PBEsol run on Ga2Al3As4Sb (space group R3m, no. 160) finished: Debye temperature from elastic wave velocities = 333.3 K